{"compound": "BiTeCl", "space_group": "P63mc", "system": "at 300 K", "method": "r2SCAN+rVV10", "median group velocity of heat-carrying phonons along the direction of highest thermal conductivity [km/s]": 1.1, "κ-weighted median phonon lifetime for transport along the most conductive direction [ps]": 17}